Calculated properties

Compound	Symmetry	Case	Functional	Remark	Formation energy [eV]
Zr2Pd3Te10 (zirconium palladium telluride)	P-1, no. 2	neutral missing Te atom (site 1 of 5), 30-atom supercell, referenced to the pure elements	r2SCAN+D3(BJ)	doubtful: it includes the strain energy of another functional's geometry	1.34
Mo2RhPt	P4/mmm	neutral B interstitial, 32-atom cell, from the pure elements	r2SCAN+rVV10+SOC	-	0.77
Au5Ag2Cu	C2/m	neutral Cu interstitial, 32-atom cell, from the pure elements	r2SCAN+SOC	doubtful: it includes the strain energy of another functional's geometry	1.59
BaRh2Si9 (barium rhodium silicide)	P-1, no. 2	neutral missing Rh atom (site 1 of 2), 48-atom supercell, referenced to the pure elements	PET-OMAD-S (machine-learned potential)	-	4.17
TlAsTe2	R3m	neutral Cu interstitial, 28-atom cell, from the pure elements	GGA-PBEsol	-	0.68
intermetallic Co5NiCu2	Pmm2, no. 25	neutral missing Ni atom, 32-atom supercell, referenced to the pure elements	HSE	doubtful: it includes the strain energy of another functional's geometry	0.63
CuInGa4O8 (copper indium gallium oxide)	F-43m, no. 216	neutral In on the Ga site, 28-atom supercell, referenced to the pure elements	GGA-PBEsol	-	1.22
SrZnBi2	I4/mmm	neutral Sr vacancy, 32-atom cell, from the pure elements	r²SCAN	doubtful	3.04